Al₄BaO₈Pb in P2₁, monoclinic
functional: DD-RSH-CAM with spin-orbit coupling
calculated DD-RSH-CAM minimum direct gap minus fundamental gap: 0.10 eV